Computed values

ordered W0.375Mo0.625 (Im-3m), neutral interstitial carbon atom (C_i), supercell of 32 atoms, under tungsten-rich conditions | HSE06 (remark: doubtful: it includes the strain energy of another functional's geometry) | formation enthalpy: 1.82 eV
ordered Sr0.5Ca0.5Ag (Pmma), neutral silver monovacancy (V_Ag) (next to 2 Ag, 6 Ca and 1 Sr), supercell size: 32 atoms, reference: pure elements | r2SCAN | formation enthalpy: 0.84 eV
La3CoGa3Ge2 (P31m), neutral gallium self-interstitial (Ga_i), supercell size: 27 atoms, reference: pure elements | PBEsol | formation enthalpy: 0.77 eV
Rb2PdH6 (Fm-3m), neutral H vacancy, 36-atom cell, from the pure elements | r2SCAN+D3(BJ) | formation enthalpy: 0.99 eV
Ag3PtF7 (Cm), neutral interstitial lithium atom (Li_i), supercell size: 33 atoms, reference: pure elements | TM (remark: doubtful: it includes the strain energy of another functional's geometry) | formation enthalpy: -2.39 eV
Ti3Co2Ga3 (P31m), neutral cobalt monovacancy (V_Co), supercell size: 24 atoms, reference: pure elements | PBEsol | formation enthalpy: 1.28 eV
Sc4InGa3N8 (P3m1), neutral gallium monovacancy (V_Ga) (site 2 of 3), supercell size: 48 atoms, reference: pure elements | r2SCAN (remark: doubtful: the cells may differ in a second way, such as a distortion that only some of them made, so their differences needn't come from the stated change) | formation enthalpy: 6.73 eV
Cd3Hg4ZnTe8 (Pm), neutral Te vacancy (site 6 of 8), 32-atom cell, from the pure elements | PBEsol | formation enthalpy: 1.84 eV
W3Mo2GeSi9 (Fmm2), neutral germanium-on-tungsten antisite defect (Ge_W) (next to 3 Ge and 7 Si), supercell size: 45 atoms, reference: pure elements | PBEsol | formation enthalpy: 4.81 eV
In3Al3PSb5 (P3m1), neutral indium monovacancy (V_In) (next to 4 Sb), supercell size: 36 atoms, reference: pure elements | r2SCAN (remark: doubtful) | formation enthalpy: 2.28 eV
ordered Ga0.5Al0.5Sb (C222), neutral aluminum monovacancy (V_Al) (site 1 of 2), supercell size: 24 atoms, reference: pure elements | PET-OMat-S (machine-learned potential) | formation enthalpy: 2.16 eV
Y6As2SbBi3 (P-1), neutral yttrium monovacancy (V_Y) (next to 3 As and 3 Bi), supercell size: 36 atoms, reference: pure elements | HSE06 (remark: doubtful: it includes the strain energy of another functional's geometry) | formation enthalpy: 5.12 eV